Simulation summary

N6Ti4Y (space group Cmcm)
functional: r²SCAN
density: 5.24 g/cm³
energy above competing phases: -27 meV/atom
cohesive energy: 6.52 eV/atom
states at Fermi level: 0.16 per eV per atom

Mn3O6W (space group R-3)
functional: r²SCAN+U
density: 6.18 g/cm³
energy above competing phases: 14 meV/atom

Ag7Au8F32Li (space group C2), NSP calculation
functional: PBE0
density: 6.51 g/cm³

TaNb2W2 (space group I4/mmm)
functional: r²SCAN
density: 14.33 g/cm³
energy above competing phases: 14 meV/atom
cohesive energy: 7.41 eV/atom
states at Fermi level: 0.88 per eV per atom

Cu8Ir8MgO48Sr15 (space group P1)
functional: r²SCAN+U
density: 7.01 g/cm³
energy above competing phases: 28 meV/atom

Zr2ReFe3 (space group R-3m)
functional: r²SCAN
density: 9.59 g/cm³
energy above competing phases: 41 meV/atom
cohesive energy: 5.70 eV/atom
states at Fermi level: 0.84 per eV per atom

HgPd12Ti3 (space group P4/mmm)
functional: r²SCAN
density: 11.12 g/cm³
energy above competing phases: -5 meV/atom
cohesive energy: 4.55 eV/atom
states at Fermi level: 0.31 per eV per atom

AsBa7O48W16 (space group P1)
functional: r²SCAN+U
density: 7.05 g/cm³
energy above competing phases: 114 meV/atom